Computed values

Compound & Symmetry & Method & Volume [Å³ per atom] \\
\hline
BaMn$_{2}$O$_{4}$ & Pbcn & r²SCAN+U & 14 \\